{"compound": "antipolar orthorhombic (Pbca) HfO2 with Be on 3.12% of the cation sites and compensating vacancies on 1.56% of the O sites", "system": "clamped to the polar phase's (001) plane at +2% biaxial strain, in its own lowest orientation, one quasi-random Hf31BeO63 cell", "method": "DFT (PBEsol)", "remark": "not checked against measurements", "shortest lattice parameter of the pseudocubic cell [Å]": 4.917, "intermediate pseudocubic lattice parameter [Å]": 5.133, "max(apc, bpc, cpc) [Å]": 5.334}
{"compound": "antipolar orthorhombic Pbca ZrO2 with cation fractions of 12.5% lanthanum and 6.25% tungsten", "system": "stress-free, one quasi-random Zr26La4W2O64 cell", "method": "DFT-LDA", "remark": "not checked against measurements", "shortest lattice parameter of the pseudocubic cell [Å]": 5.064, "intermediate pseudocubic lattice parameter [Å]": 5.100, "max(apc, bpc, cpc) [Å]": 5.262}
{"compound": "polar orthorhombic (Pca21) Hf0.5Zr0.5O2 with uncompensated vacancies on 1.56% of the O sites", "system": "clamped to the polar phase's (111) plane at -2% biaxial strain, in its own lowest orientation, one quasi-random Hf16Zr16O63 cell", "method": "DFT (PBEsol)", "remark": "not checked against measurements", "shortest lattice parameter of the pseudocubic cell [Å]": 5.007, "intermediate pseudocubic lattice parameter [Å]": 5.013, "max(apc, bpc, cpc) [Å]": 5.194}
{"compound": "ferroelectric orthorhombic (Pca2_1) ZrO2 with 1.56% uncompensated oxygen vacancies (per O site)", "system": "clamped to the polar phase's (111) plane at +2% biaxial strain, in its own lowest orientation, Zr32O63 cell", "method": "r2SCAN meta-GGA", "remark": "not checked against measurements", "shortest lattice parameter of the pseudocubic cell [Å]": 5.116, "intermediate pseudocubic lattice parameter [Å]": 5.122, "max(apc, bpc, cpc) [Å]": 5.330}
{"compound": "polar o-ZrO2 with 6.25% of the cations replaced by La and 1.56% of the O sites left vacant as compensation", "system": "clamped to the polar phase's (001) plane at -1% biaxial strain, in its own lowest orientation, one quasi-random Zr30La2O63 cell", "method": "DFT-LDA", "remark": "not checked against measurements", "shortest lattice parameter of the pseudocubic cell [Å]": 4.991, "intermediate pseudocubic lattice parameter [Å]": 5.114, "max(apc, bpc, cpc) [Å]": 5.187}
{"compound": "Al-doped m-ZrO2 (P21/c, 12.5% cation substitution, 3.12% of O sites vacant for charge compensation, dopants filling successive cation planes normal to the polar-phase c axis)", "system": "stress-free, Zr28Al4O62 cell", "method": "DFT-LDA", "remark": "not checked against measurements; the monoclinic phase is strongly distorted", "shortest lattice parameter of the pseudocubic cell [Å]": 5.065, "intermediate pseudocubic lattice parameter [Å]": 5.095, "max(apc, bpc, cpc) [Å]": 5.267}
{"compound": "polar o-HfO2 with 6.25% of the cations replaced by Y and 1.56% of the O sites left vacant as compensation", "system": "clamped to the polar phase's (001) plane at +2% biaxial strain, in its own lowest orientation, one quasi-random Hf30Y2O63 cell", "method": "DFT (PBEsol)", "remark": "not checked against measurements", "shortest lattice parameter of the pseudocubic cell [Å]": 4.975, "intermediate pseudocubic lattice parameter [Å]": 5.134, "max(apc, bpc, cpc) [Å]": 5.346}
{"compound": "polar orthorhombic (Pca21) Hf0.5Zr0.5O2 with Er on 6.25% of the cation sites and compensating vacancies on 1.56% of the O sites", "system": "clamped to the polar phase's (001) plane at -2% biaxial strain, in its own lowest orientation, one quasi-random Hf15Zr15Er2O63 cell", "method": "DFT (PBEsol)", "remark": "not checked against measurements", "shortest lattice parameter of the pseudocubic cell [Å]": 4.948, "intermediate pseudocubic lattice parameter [Å]": 5.147, "max(apc, bpc, cpc) [Å]": 5.275}
{"compound": "HfO2 + 6.25 at.% Gd (cation basis), orthorhombic Pbca, antipolar, with 1.56% of O sites empty to balance the dopant charge", "system": "clamped to the polar phase's (111) plane at +2% biaxial strain, in its own lowest orientation, one quasi-random Hf30Gd2O63 cell", "method": "r2SCAN+rVV10", "remark": "not checked against measurements", "shortest lattice parameter of the pseudocubic cell [Å]": 5.092, "intermediate pseudocubic lattice parameter [Å]": 5.112, "max(apc, bpc, cpc) [Å]": 5.269}
{"compound": "antipolar orthorhombic Pbca HfO2 with cation fractions of 6.25% lanthanum and 6.25% niobium", "system": "clamped to the polar phase's (001) plane at -2% biaxial strain, in its own lowest orientation, one quasi-random Hf28La2Nb2O64 cell", "method": "DFT-LDA", "remark": "not checked against measurements", "shortest lattice parameter of the pseudocubic cell [Å]": 4.917, "intermediate pseudocubic lattice parameter [Å]": 5.099, "max(apc, bpc, cpc) [Å]": 5.202}
{"compound": "antipolar orthorhombic Pbca HfO2 with cation fractions of 6.25% aluminum and 6.25% phosphorus", "system": "stress-free, one quasi-random Hf28Al2P2O64 cell", "method": "r2SCAN meta-GGA", "remark": "not checked against measurements", "shortest lattice parameter of the pseudocubic cell [Å]": 5.015, "intermediate pseudocubic lattice parameter [Å]": 5.071, "max(apc, bpc, cpc) [Å]": 5.165}
{"compound": "antipolar orthorhombic Pbca HfO2 with cation fractions of 12.5% aluminum and 6.25% molybdenum", "system": "stress-free, one quasi-random Hf26Al4Mo2O64 cell", "method": "DFT-LDA", "remark": "not checked against measurements", "shortest lattice parameter of the pseudocubic cell [Å]": 4.903, "intermediate pseudocubic lattice parameter [Å]": 4.958, "max(apc, bpc, cpc) [Å]": 5.128}
{"compound": "antipolar orthorhombic (Pbca) HfO2 with Ba on 3.12% of the cation sites and W on 3.12% of the cation sites", "system": "stress-free, one quasi-random Hf30BaWO64 cell", "method": "r2SCAN+rVV10", "remark": "not checked against measurements", "shortest lattice parameter of the pseudocubic cell [Å]": 5.013, "intermediate pseudocubic lattice parameter [Å]": 5.070, "max(apc, bpc, cpc) [Å]": 5.235}
{"compound": "Y,Cl-codoped t-Hf0.5Zr0.5O2 (P42/nmc) with 6.25% Y on the cation sublattice and 3.12% Cl on the anion sublattice", "system": "stress-free, one quasi-random Hf15Zr15Y2O62Cl2 cell", "method": "r2SCAN meta-GGA", "remark": "not checked against measurements; the tetragonal cell is distorted, and is tetragonal only on average", "shortest lattice parameter of the pseudocubic cell [Å]": 5.138, "intermediate pseudocubic lattice parameter [Å]": 5.140, "max(apc, bpc, cpc) [Å]": 5.294}
{"compound": "(La, V)-codoped t-HfO2 (P42/nmc) with dopants on 3.12% and 3.12% of cation sites, respectively", "system": "stress-free, one quasi-random Hf30LaVO64 cell", "method": "DFT (PBEsol)", "remark": "not checked against measurements; the tetragonal cell is distorted, and is tetragonal only on average", "shortest lattice parameter of the pseudocubic cell [Å]": 5.067, "intermediate pseudocubic lattice parameter [Å]": 5.077, "max(apc, bpc, cpc) [Å]": 5.210}
{"compound": "antipolar orthorhombic (Pbca) ZrO2 with N on 3.12% of the anion sites and F on 3.12% of the anion sites", "system": "stress-free, Zr32O60N2F2 cell", "method": "DFT-LDA", "remark": "not checked against measurements", "shortest lattice parameter of the pseudocubic cell [Å]": 4.998, "intermediate pseudocubic lattice parameter [Å]": 5.049, "max(apc, bpc, cpc) [Å]": 5.209}